DFT results

Task: estimate the DFT-r2SCAN result for monoclinic AuBiO2 (No. 11).
Answer: ΔH_f -0.82 eV per atom

Task: estimate the rev-vdW-DF2 result for rhombohedral Pd2Se2Te (No. 166).
Answer: ΔH_f -0.27 eV per atom